| Formula | Symmetry | Case | Method | Result |
|---|---|---|---|---|
| rhombohedral silver manganese telluride AgMnTe₃ | R3̄ | - | r2SCAN+rVV10 | resistivity–mean free path product along the worst axis 26.6 ×10⁻¹⁶ Ω m²; spin polarization of the current 27 % |
| tetragonal Y₂CrPt₉ intermetallic | P4/mmm | - | r2SCAN | Fermi-level density of states g(EF) in the presence of SOC 0.90 per eV per atom; SOC-corrected cohesive energy 5.58 eV/atom |
| YNiGe3 | Cmmm | - | r2SCAN | resistivity–mean free path product along the worst axis 53.0 ×10⁻¹⁶ Ω m² |
| monoclinic KFe₂Mo₂O₁₀H₃ | C2/m | - | r2SCAN+U | mean Fe spin moment together with the spin it induces in its surroundings 4 μB |
| orthorhombic Ba₃Rh₂Sn₃ intermetallic | Cmcm | - | r2SCAN | average Bader charge of Ba 1.18 e; average Bader charge of Rh -1.09 e; average Bader charge of Sn -0.45 e |
| triclinic La₂GeO₄(CO₃) | P1̄ | - | r2SCAN | La 5d orbital occupancy per atom 1.1; occupied La 5d band centre relative to the VBM -3.01 eV; La 4f orbital occupancy per atom 0.2; occupied La 4f band centre relative to the VBM -1.95 eV; Ge 4s orbital occupancy per atom 0.5; occupied Ge 4s band centre relative to the VBM -6.58 eV |
| orthorhombic strontium gallium arsenide SrGaAs | Pnma | - | r2SCAN+rVV10 | Sr-4d N(EF) per eV per Sr atom 0.021; Ga-4s N(EF) per eV per Ga atom 0.025; Ga-4p N(EF) per eV per Ga atom 0.050; As-4s N(EF) per eV per As atom 0.004; As-4p N(EF) per eV per As atom 0.035 |
| hexagonal zirconium iridium phosphide Zr₆IrP₂ | P6̄2m | 193Ir Mössbauer effect | r2SCAN | iridium isomer shift referenced to metallic iridium 2.88 mm/s |